DFT results

formula & symmetry & case & theory & remark & result \\
\hline
CaPt$_{5}$ (20$\bar{2}$1) surface & P6/mmm, no. 191 & - & DFT-r2SCAN & - & work function Φ 4.55 eV \\
Eu$_{2}$SiN$_{3}$ & Cmce, no. 64 & - & DFT-r2SCAN & - & magnetic moment 2.17 Bohr magnetons per atom \\
Zr$_{3}$CoGa$_{3}$ & C2/m, no. 12 & - & DFT-r2SCAN & - & largest site-resolved magnetic moment 1.34 μ_B; net magnetization 0.00 T; absolute spin polarisation at the Fermi level 0.00 %; magnetic energy difference ΔE = E$_{other}$ − E$_{FM}$ (lowest-energy other order) -50 meV per magnetic atom \\
ZrPdAl & Amm2 & - & DFT-r2SCAN & - & V/N 17.2 Å3/atom \\
KCu$_{3}$Sb$_{2}$ & C2/m, no. 12 & - & DFT-r2SCAN & - & rigidity modulus 19 GPa; elastic modulus 48 GPa \\
Ba$_{3}$Hg$_{2}$O & Cmcm, no. 63 & - & r²SCAN+rVV10 & - & bulk modulus B$_{0}$ 28 GPa \\
ScSbSe3 & P21/m & - & r²SCAN+rVV10 & - & V/N 26.9 Å3/atom \\
LiSrAl$_{3}$N$_{4}$ & P$\bar{1}$, no. 2 & neutral aluminum vacancy & DFT-r2SCAN & - & change in total supercell magnetisation on introducing a vacancy 3 μ_B \\
zircon-type ZrSiO$_{4}$ & - & - & G0W0 with the Bethe-Salpeter equation (from r²SCAN) & - & lowest G₀W₀-BSE excitation energy at Q = 0 6.52 eV; calculated excitonic binding energy entering the optical bandgap 1.07 eV \\
Hf$_{15}$VO$_{32}$ & Cm, no. 8 & - & HSEsol & the magnetic order is undecided & largest site-resolved magnetic moment 0.82 μ_B; net magnetization 0.03 T \\
Ca4ZnO5 & R-3m & - & r²SCAN+rVV10 & - & energy separation to the next conduction band at the CBM 2.30 eV; minimum VB1–VB2 splitting over states near the VBM 0.00 eV; minimum eigenvalue of the hole effective-mass tensor 1.67 mₑ; maximum eigenvalue of the hole effective-mass tensor 2.63 mₑ; abs(E$_{v}$↑ − E$_{v}$↓) 0.00 eV; energy separation between the highest and second-highest valence bands at the VBM k-point 0.00 eV \\
MnSiB (101) surface & P2$_{1}$/m, no. 11 & - & DFT-r2SCAN & - & work function Φ 4.84 eV \\